* ordered TaAs₀.₅P₀.₅ (Imm2): PET-OMAD-S (machine-learned potential) (remark: without LO-TO splitting) highest phonon wavenumber at q = 0 (without LO–TO splitting) 382 cm-1
* YScInN3 (P3m1): PBEsol (remark: without LO-TO splitting) highest phonon wavenumber at q = 0 (without LO–TO splitting) 587 cm-1
* BaSrBi (I4/mmm): PET-MAD-S 1.6 (machine-learned potential) (remark: without LO-TO splitting) highest phonon wavenumber at q = 0 (without LO–TO splitting) 112 cm-1
* FeCoPd₂ (Pmmm): PET-OMat-S (machine-learned potential) (remark: without LO-TO splitting) highest phonon wavenumber at q = 0 (without LO–TO splitting) 227 cm-1
* La₂GaAlO₆ (R-3): LDA (remark: without LO-TO splitting) highest phonon wavenumber at q = 0 (without LO–TO splitting) 756 cm-1
* SnSi₅ (I-4m2): PBEsol (remark: without LO-TO splitting) highest phonon wavenumber at q = 0 (without LO–TO splitting) 477 cm-1
* TlBiSeTe (R3m): LDA (remark: without LO-TO splitting) highest phonon wavenumber at q = 0 (without LO–TO splitting) 126 cm-1
* ordered PbS₀.₈Se₀.₂ (I4/mmm): LDA (remark: without LO-TO splitting) highest phonon wavenumber at q = 0 (without LO–TO splitting) 222 cm-1
* In₅GaSe₆ (Cm): PET-OMAD-S+D3(BJ) (machine-learned potential) (remark: without LO-TO splitting) highest phonon wavenumber at q = 0 (without LO–TO splitting) 259 cm-1
* B₄N₃P (Cm): PET-OMat-S (machine-learned potential) (remark: without LO-TO splitting) highest phonon wavenumber at q = 0 (without LO–TO splitting) 1054 cm-1
* CdZnCl4 (C2/m): PBE+D3(BJ) (remark: without LO-TO splitting) highest phonon wavenumber at q = 0 (without LO–TO splitting) 240 cm-1
* IrPd₂NiGe₂ (P2₁/m): SevenNet-0 (machine-learned potential) (remark: without LO-TO splitting) highest phonon wavenumber at q = 0 (without LO–TO splitting) 247 cm-1